Calculated properties

1. gaseous TaCl3Br2, name: dibromotrichlorotantalum: ωB97M-V//ωB97X-D3(BJ) Ta 5d share of the extra electron's orbital in the relaxed anion 68 %, Br 4p share of the extra electron's orbital in the relaxed anion 15 %, Cl 3p share of the extra electron's orbital in the relaxed anion 11 %, share of the extra electron's orbital in the relaxed anion that lies outside the free atoms' occupied shells 6 %, root-mean-square radius of the extra electron's orbital in the relaxed anion 1.8 Å